First-principles data

At the r2SCAN+rVV10 level, a Sr₂ZnN₂(001)/InAs(100) junction shows a shortest distance across of 1.82 Å and an interface dipole of -3.38 eV.